First-principles data

thermal atomic layer deposition of NiSi on Ni/Si-terminated NiSi(111) using Ni(Me-amd)2 followed by SiH3Cl, doses: 10 Pa for 2 s then 100 Pa for 10 s, with 5 s purges, Me-amd: N,N'-dimethylacetamidinate
functional: a mean-field microkinetic model on RPBE//rev-vdW-DF2 (worse than guessing on published processes)
remark: this model missed its lab check; growth from the precursor alone may be false; the precursor already loosens a ligand as it lands; the model has no sink for the precursor's carbon, so any that stays limits growth; unlimited, CVD-like growth from an endless supply of gas, off the film's composition, with solid C favoured
net growth per cycle (GPC) of Ni at 300 °C: 4.2 atoms/nm²
net growth per cycle (GPC) of Si at 300 °C: 0.042 atoms/nm²
net growth per cycle (GPC) of Ni at 400 °C: 920 atoms/nm²
net growth per cycle (GPC) of Si at 400 °C: 0.00 atoms/nm²